At the r2SCAN on r2SCAN+rVV10 geometries level, the reaction Hf-O + CH3OH → Hf-OCH3 + H-O of one molecule with one Hf-O bond in vitreous HfSiO4 (lowest identified by screening such bonds) (remark: barely checked against measurements; a learned potential made the glass; probably about 0.2 eV too low, to judge by coupled cluster on molecules; the search is unsure in glasses with a metal) shows a transition-state energy (relative to the free gas and the empty glass) of -0.22 eV.